First-principles data

## In2TeS [Fmmm], +0.8% uniaxial strain along [001]
PET-MAD-S 1.6 (machine-learned potential) results
E_strained − E_unstrained: 0.171 meV per atom
uniaxial stress (tension positive): 0.218 GPa

## cubic ordered Cd₀.₇₅Zn₀.₂₅S [P4̄3m], biaxial ε∥ = -0.5%, (001) plane
PET-OMat-S (machine-learned potential) results
E_strained − E_unstrained: 0.224 meV per atom
half-trace of the in-plane stress tensor (compression negative): -0.296 GPa

## orthorhombic HfNbO₈Zr₂ [Pmm2], biaxial ε∥ = +2.4%, (001) plane
DFT-PBE results
E_strained − E_unstrained: 20.87 meV per atom
half-trace of the in-plane stress tensor (compression negative): 12.27 GPa

## hcp Ru, (0001) plane strained biaxially by +2%, remaining dimensions unchanged
EAM (force field) results
E_strained − E_unstrained: 9.351 meV per atom
half-trace of the in-plane stress tensor (compression negative): 5.612 GPa

## cubic O₃W [Pm3̄m], under uniaxial strain of +1% in the [001] direction
MACE-MPA-0 (machine-learned potential) results
E_strained − E_unstrained: 2.308 meV per atom
uniaxial stress (tension positive): 5.069 GPa

## tetragonal BaO₃Ti [P4mm], biaxial ε∥ = -1%, (110) plane
MACE-MPA-0+D3(BJ) (machine-learned potential) results
E_strained − E_unstrained: 2.351 meV per atom
half-trace of the in-plane stress tensor (compression negative): -2.951 GPa

## RuO4 [C2/c], +1.6% uniaxial strain along [001], other dimensions held
r2SCAN+D3(BJ) results
E_strained − E_unstrained: -0.010 meV per atom
uniaxial stress (tension positive): 0.447 GPa

## α-quartz O₂Si [P3₁21], biaxial ε∥ = +2%, (0001) plane
DFT-PBE results
E_strained − E_unstrained: 2.020 meV per atom
half-trace of the in-plane stress tensor (compression negative): 1.523 GPa